Q: What does MACE-MPA-0 (machine-learned potential) give for rhombohedral AsGaInN (space group #160) ((0001) in-plane biaxial strain of -3%, no out-of-plane cell relaxation)?
A: The lowest zone-center optical phonon frequency (negative if imaginary) is 31.96 cm^-1.

Q: What does r²SCAN give for Sn4PbSe5 (space group I4/m) (at 8 GPa) (remark: without LO-TO splitting)?
A: The ω_max(Γ) is 155 cm^-1.

Q: What does r²SCAN give for orthorhombic GePd4Si (space group #74)?
A: The volume is 15.0 Å3/atom.

Q: What does HSE06 give for moncheite (PtTe2) (-1.6% biaxial strain parallel to (0001))?
A: The lowest zone-center optical phonon frequency (negative if imaginary) is 126.1 cm^-1.